At the r2SCAN+U+rVV10 shifted to the HSE06 gap level, BrCl<sub>3</sub>CoCu [No. 1] shows a refractive index at 45° from [001] at a wavelength of 589 nm of 2.00, a n (λ = 589 nm, E at 21° to a) of 2.15 and a n (λ = 589 nm, E at 27° to b) of 2.25.
At the DFT-r2SCAN level, PdPtAuAl [P4mm] shows a mean atomic volume of 15.2 Å³/atom.
At the DFT-HSE06 level, Ir<sub>2</sub>Na<sub>3</sub>O<sub>6</sub> [No. 148] shows a calculated smallest direct gap of 1.07 eV.
At the DFT-r2SCAN level, S<sub>6</sub>Ti<sub>3</sub>V [No. 163] shows a modulus of elasticity in shear of 59.3 GPa, a Young modulus of 141 GPa, a Poisson's ratio σ of 0.19, a mass density of 3.62 g cm⁻³, a bulk modulus under hydrostatic loading of 75.1 GPa and a universal anisotropy index A^U of 0.12.
At the DFT-r2SCAN level, B<sub>3</sub>Zr<sub>2</sub> [No. 63] shows a ħω_p (intraband, unscreened) of 4.06 eV, a lowest principal unscreened plasma frequency of 3.40 eV, an energy of the lowest plasmon mode of 20.33 eV, a fraction of incident sunlight absorbed by an opaque specimen of 48 %, a T<sub>vis</sub> of a 10 nm film of 24 % and an energy width ΔE of the hyperbolic window of 0.00 eV.
At the r2SCAN+rVV10 shifted to the HSE06 gap level, C<sub>12</sub>H<sub>8</sub>CaN<sub>2</sub>O<sub>6</sub> [No. 14] shows a n (λ = 589 nm, E at 35° to a) of 1.55, a n<sub>b</sub>(589 nm) of 1.98 and a refractive index at 51° from [001] at a wavelength of 589 nm of 2.20.
At the r2SCAN+rVV10 shifted to the HSE06 gap level, C<sub>14</sub>H<sub>8</sub>Mn<sub>2</sub>N<sub>2</sub>O<sub>10</sub> [No. 14] shows a n (λ = 589 nm, E at 14° to a) of 1.71, a n<sub>b</sub>(589 nm) of 1.74 and a refractive index at 47° from [001] at a wavelength of 589 nm of 2.00.
According to DFT-r2SCAN, MnPtSi [P-6m2] has a mean imaginary part of the interband dielectric function from 800 to 2500 nm of 16.
According to DFT-r2SCAN, Zr2PdZn [P4/mmm] has a nearest-neighbour bond length d(Zr–Pd) of 2.90 Å and a nearest-neighbour bond length d(Zr–Zn) of 2.90 Å.
At the DFT-r2SCAN level, MnO<sub>6</sub>PdPt [No. 163] shows a modulus of the oxygen nuclear quadrupole coupling e²Qq/h of 9.45 MHz and a highest nuclear quadrupole resonance frequency of oxygen of 2.82 MHz.
At the r2SCAN+rVV10 level, Ge<sub>5</sub>Te<sub>6</sub> [No. 166] shows an optical reflectivity R at 450 nm of 68 %, an optical reflectivity R at 550 nm of 69 %, an optical reflectivity R at 633 nm of 62 % and an optical reflectivity R at 650 nm of 61 %.
At the r2SCAN shifted to the HSE06 gap level, AgFO [No. 2] shows a n (λ = 589 nm, E at 33° to a) of 1.92, a n (λ = 589 nm, E at 36° to b) of 2.31 and a refractive index at 24° from [001] at a wavelength of 589 nm of 3.53.